Within r²SCAN+rVV10, molybdenum incorporated on the indium sublattice (Mo$_\text{In}$) in NbInO$_4$ [P2/c, #13] (1 in 4) is found to have a cell spin magnetic moment of 3 μB and a max. atomic spin moment m$_s$ of 1.853 μB.

Within PET-OMat-S+D3(BJ) (machine-learned potential), Zr$_6$Si$_2$O$_{15}$F [P1, #1] (close pair) is found to have a pair association energy (negative favors association) of 2.198 eV.

Within PBEsol, manganese incorporated on the chromium sublattice (Mn$_\text{Cr}$) in WCrN$_2$ [Cm, #8] (1 in 8) is found to have an a-axis lattice constant of 4.921 angstrom, a b-axis length of 2.873 angstrom, a lattice parameter c of 5.518 angstrom, an average of the 6 shortest interatomic distances from the doping site of 2.132 angstrom and a volumetric strain based on volume per atom of 0.337 %.

A neutral aluminum-on-magnesium antisite defect (Al$_\text{Mg}$) (14-fold site) in Al$_4$Mg$_8$Ca [C2/m, #12] (26-atom cell) was studied in PBEsol, where its density of states N(E) averaged over approximately E$_F$ ± 0.4 eV equals 0.406 states/eV per atom.

Within HSE06, a neutral As vacancy (site 2 of 6) in Ga4PAs3 [P3m1] (48-atom cell) (remark: doubtful) is found to have a cell spin magnetic moment of 1 μB and a max. atomic spin moment m$_s$ of 0.125 μB.

The (100) surface of AgAl2CuTe4 [No. 121] (t_film = 6.1 Å) was studied in HSE06, where its VBM depth below vacuum equals 5.64 eV.

Within WC, a neutral H interstitial in LiLa2SbO6 [P21/c] (40-atom cell) is found to have a calculated widest band gap in the vicinity of the Fermi level of 2.814 eV and a calculated ε(lowest unoccupied) − ε(highest occupied) of 0.311 eV.

Within HSEsol, KRbCl$_4$ [P$\bar{1}$, #2] is found to have a calculated energy gap of 3.74 eV.

Within rev-vdW-DF2, tantalum incorporated on the zirconium sublattice (Ta$_\text{Zr}$) (next to 8 In and 4 Zr) in In$_3$AuZr$_4$ [P4/mmm, #123] (1 in 16) (remark: doubtful: it includes the strain energy of another functional's geometry) is found to have a substitution energy E$_{sub}$ of 1.39 eV.

Within PBEsol, PdTeO$_3$ [P2$_1$/m, #11] is found to have a calculated energy gap of 0.37 eV.

Within r2SCAN, PdLaGeN [P4/nmm, #129] is found to have a volume per atom of 17.6 A^3/atom.

Within rMS-RPBEl, a (001) thin film of ScYSb$_2$ (about 8 Å thick ({110} on the underlying cubic axes), with As for the outermost Sb) is found to have a VBM depth below vacuum of 3.54 eV.

Mo$_5$Ti$_4$ [Fmmm, #69] was studied in SCAN+rVV10 (remark: doubtful: it includes the strain energy of another functional's geometry), where its ΔH$_f$ equals -0.10 eV/atom.

Within r²SCAN+rVV10, a neutral phosphorus-on-aluminum antisite defect (P$_\text{Al}$) (site 1 of 2) in Al$_2$In$_4$P$_3$As$_3$ [P3m1, #156] (48-atom cell) (remark: doubtful) is found to have a cell spin magnetic moment of 0.156 μB and a max. atomic spin moment m$_s$ of 0.024 μB.

A sheet of RhSeI [P21/m] (2 layers) was studied in rev-vdW-DF2, where its conduction band minimum below the vacuum level equals 4.47 eV.

Chlorine incorporated on the tellurium sublattice (Cl$_\text{Te}$) in Y$_2$TeSe [P4mm, #99] (1 in 8) was studied in r2SCAN, where its substitution energy E$_{sub}$ equals -0.03 eV.